Hf0.5Zr0.5O2:Ce (Pca2₁, Ce on 6.25% of cation sites), film orientation (111), biaxial strain -1%, alloy model: one Hf15Zr15Ce2O64 SQS, domain state: single, tensor axes: 1 = long axis, 3 = P direction from the fluorite reference by r2SCAN+rVV10 -> e33^clamped-ion 0.65 C/m2, internal-strain term of e33 -2.37 C/m2, clamped-ion elastic stiffness constant c33 441 GPa
reaction CHI2(g) + e⁻ → CHI(g) + I⁻(g) by ωB97M-V//ωB97X-D3(BJ) (remark: not checked against measurements; a ground state's spin is unsure) -> thermodynamic threshold energy at 0 K -0.52 eV
gaseous SeMe(SMe), name: (methanethiolato)(methyl)selenium by CCSD(T)//ωB97X-D3(BJ) (remark: not checked against measurements) -> vertical IP 8.67 eV, first adiabatic ionization energy 7.93 eV, adiabatic electron affinity (EA_a) 0.37 eV, vertical electron detachment energy of the anion 1.54 eV
the gas-phase abstraction RhCl3 + H → RhCl2 + HCl by ωB97M-V//ωB97X-D3(BJ) (remark: this method missed its lab check on activation energies; a ground state's spin is unsure) -> ΔH‡ for the quartet channel at T = 298 K referenced to the isolated reactants -155.5 kJ/mol
polar o-phase (Pca21) ZrO2 (011) film with 4 layers of metal ions and vacuum on both sides, polar c axis, OH⁻ groups added to the positive face and H⁺ ions to the negative face, 1 of each per 38 Å² surface cell by r2SCAN+rVV10 (remark: not checked against measurements) -> cation interlayer distance d_1,2, counted from the positive polar face 1.350 angstrom, cation interlayer distance d_2,3, counted from the positive polar face 2.068 angstrom, cation interlayer distance d_3,4, counted from the positive polar face 1.550 angstrom
4H-silicon carbide, point defect S(C), polytype 4H, site C_h, charge state 0 by hybrid DFT (HSE06) (remark: from a small supercell, whose images affect the defect strongly) -> d(S–Si) for the 3 closest Si atoms 2.15 angstrom, S–Si bond-stretching stiffness for each of the 3 Si atoms closest to S 9.8 eV/Å², S–Si distance (4th nearest Si atom) 2.44 angstrom, k_stretch(S–Si) for the 4th nearest Si 1.5 eV/Å²
Si32C16O48H32 model of organosilicate glass (SiCOH) in which one bridge in four is CH2, reaction Si-C + H2 → Si-H + H-C of one molecule with one Si-C bond, one bond selected for low ETS, r = 1.88 Å, θ(Si–C–X) = 107°/108°/117°, nearest neighbors of attacked Si: 1 O and 3 C, of leaving C: 2 H and 2 Si by transition-state theory on r2SCAN+rVV10 (remark: not checked against measurements; the glass is a bond-switching model; other bonds change too; no tunnelling or back reaction) -> log10 prefactor (s⁻¹, incl. ZPE term, 25 °C) 11.6, common logarithm of the rate constant in s⁻¹ at T = 400 °C, given a molecule neighboring the bond -7.9, log10 of the reaction rate per bond in s⁻¹ at 400 °C, in equilibrium with the gas at 1 bar -13.5, log10 prefactor (s⁻¹, incl. ZPE term, 400 °C) 11.5, common logarithm of the rate constant in s⁻¹ at T = 900 °C, given a molecule neighboring the bond 0.2, log10 of the reaction rate per bond in s⁻¹ at 900 °C, in equilibrium with the gas at 1 bar -5.1
amorphous Ga-Zn mixed oxide with a molar Ga-to-Zn ratio of 1:1, Ga atom (bonded to 4 O; 3.66 Å from the defect) at interstitial H (charge -1; as H on metal; nearest metals Zn at 1.6 Å, Ga at 2.2 Å, Ga at 2.4 Å, Ga at 2.9 Å and Ga at 3.0 Å) by LAK on r2SCAN geometries (remark: such values missed their lab check; a learned potential made the glass; usually not the lowest form at this charge) -> ⁷¹Ga C_Q -20.5 MHz
La3Al (Pm-3m, no. 221), r2SCAN lattice parameters and atomic positions by PBEsol + Boltzmann transport with a constant mean free path (remark: the same calculation in r2SCAN missed its lab check; the lattice has imaginary phonons at 295 K in one or more functionals) -> low-field Hall coefficient R0 at T = 295 K -0.721 ×10⁻¹⁰ m³/C
dissociative electron capture by gaseous CH2F2 to give CH2F⁻ and atomic fluorine by PBE0-D3(BJ)//ωB97X-D3(BJ) (remark: not checked against measurements) -> thermodynamic threshold energy at 0 K 4.96 eV
ruthenium monosilicide (RuSi) (Pm-3m, no. 221), V_Ru–S complex, S with 6 Si and 2 Ru neighbors, incl. vacancy formation, μ_S from H2S with H2 released, μ_Ru from pure Ru by DFT (r2SCAN) (remark: not checked against measurements) -> E_sol (no ZPE) 5.38 eV, E_sol (with ZPE) 5.29 eV
the aqueous cleavage of the Si-N bond of Si(OSi(OH)3)(OH)2-NHSiH3 (a cluster model of nitride with silica on it) by HF2⁻, 3 further explicit waters, etchant at 1 mol/L, associative path by ωB97M-V/SMD//B3LYP-D4 (remark: this method missed its lab check; the change with temperature is unreliable; ωB97M-V's Si-N barriers are far below those from measured etch rates) -> ΔG‡ at 80 °C (maximum rise in G from the reactants or any prior minimum) 52.5 kJ/mol, log10(k_Eyring/s⁻¹) per bond at 80 °C with 1 mol/L etchant 5.1